Calculated properties

| formula | symmetry | method | result |
|---|---|---|---|
| MnNiZn2 | I4/mmm | DFT-r2SCAN | field gradient Vzz (Mn) 5.15 ×10²¹ V/m²; field gradient's asymmetry (Mn) 0.00; quadrupole coupling size (Mn) 41.1 MHz; highest NQR line (Mn) 12.3 MHz; field gradient Vzz (Ni) 4.29 ×10²¹ V/m²; field gradient's asymmetry (Ni) 0.00 |
| MgSc2Se3 | Immm | DFT-r2SCAN | field gradient Vzz (Mg) -0.09 ×10²¹ V/m²; field gradient's asymmetry (Mg) 0.97; quadrupole coupling size (Mg) 0.443 MHz; highest NQR line (Mg) 0.118 MHz; field gradient Vzz (Sc) 0.32 ×10²¹ V/m²; field gradient's asymmetry (Sc) 0.94 |
| K2TiI2Cl4 | I4/mmm | r2SCAN+rVV10 | field gradient Vzz (K) 0.83 ×10²¹ V/m²; field gradient's asymmetry (K) 0.00; quadrupole coupling size (K) 1.21 MHz; highest NQR line (K) 0.607 MHz; field gradient Vzz (Ti) 4.81 ×10²¹ V/m²; field gradient's asymmetry (Ti) 0.00 |
| K2SrMgCl6 | P21/c | r2SCAN+rVV10 | field gradient Vzz (K) -0.89 ×10²¹ V/m²; field gradient's asymmetry (K) 0.32; quadrupole coupling size (K) 1.29 MHz; highest NQR line (K) 0.658 MHz; field gradient Vzz (Sr) 0.53 ×10²¹ V/m²; field gradient's asymmetry (Sr) 0.88 |
| ZrPd6Au | P4/mmm | DFT-r2SCAN | field gradient Vzz (Zr) -4.03 ×10²¹ V/m²; field gradient's asymmetry (Zr) 0.00; quadrupole coupling size (Zr) 17.2 MHz; highest NQR line (Zr) 5.15 MHz |
| YScRh2 | P4/mmm | DFT-r2SCAN | field gradient Vzz (Rh) -2.34 ×10²¹ V/m²; field gradient's asymmetry (Rh) 0.79 |
| K2ZnSiSe4 | Fddd | r2SCAN+rVV10 | field gradient Vzz (K) -1.28 ×10²¹ V/m²; field gradient's asymmetry (K) 0.37; quadrupole coupling size (K) 1.87 MHz; highest NQR line (K) 0.957 MHz; field gradient Vzz (Zn) -0.97 ×10²¹ V/m²; field gradient's asymmetry (Zn) 0.45 |
| Mn4FeRh5 | P4/mmm | DFT-r2SCAN | field gradient Vzz (Fe) 0.49 ×10²¹ V/m²; field gradient's asymmetry (Fe) 0.00 |
| CsEuAsS3 | P21/c | r2SCAN+rVV10 | field gradient Vzz (Cs) 4.20 ×10²¹ V/m²; field gradient's asymmetry (Cs) 0.87; quadrupole coupling size (Cs) 0.349 MHz; highest NQR line (Cs) 0.069 MHz; field gradient Vzz (Eu) 9.02 ×10²¹ V/m²; field gradient's asymmetry (Eu) 0.63 |
| BaPd2InSn | P4/nmm | DFT-r2SCAN | field gradient Vzz (Ba) 0.20 ×10²¹ V/m²; field gradient's asymmetry (Ba) 0.00; quadrupole coupling size (Ba) 1.15 MHz; highest NQR line (Ba) 0.574 MHz; field gradient Vzz (In) -4.48 ×10²¹ V/m²; field gradient's asymmetry (In) 0.00 |
| La4ZrN4 | R-3m | r2SCAN+rVV10 | field gradient Vzz (Zr) 3.91 ×10²¹ V/m²; field gradient's asymmetry (Zr) 0.00; quadrupole coupling size (Zr) 16.6 MHz; highest NQR line (Zr) 4.99 MHz |
| Y4SnGeN | Cmcm | DFT-r2SCAN | field gradient Vzz (Sn) -6.10 ×10²¹ V/m²; field gradient's asymmetry (Sn) 0.06; field gradient Vzz (Ge) -4.46 ×10²¹ V/m²; field gradient's asymmetry (Ge) 0.03; quadrupole coupling size (Ge) 21.1 MHz; highest NQR line (Ge) 3.52 MHz |